a free-standing (0001) film of 10 cation layers cut from wurtzite (P63mc) ZnO, 2×2 cell, with 2 × (OH⁻ added on the positive face and H⁺ added on the negative face) per 36 Å² cell | r²SCAN+rVV10 (remark: not checked against measurements) | mean bond length of O bound to 4 cations (at the polarization's positive face): 1.98 Å | mean Bader charge of O bound to 4 cations (at the polarization's positive face): -1.26 e | mean bond length of OH bound to 3 cations (at the polarization's positive face): 2.17 Å | mean Bader charge of OH bound to 3 cations (at the polarization's positive face): -0.69 e